Calculated properties

formula	space group	case	method	remark	calculated energy band gap [eV]
Al₂NP	R3m	+2% uniaxial strain along [1-100]	PBE0	doubtful: the step to a band edge, which was taken from another method's bands, may not hold here	0.00
HfSn3S5Se3	Pm	on the lattice of TiSn3S5Se3	r2SCANh	doubtful: the step to a band edge, which was taken from another method's bands, may not hold here	0.41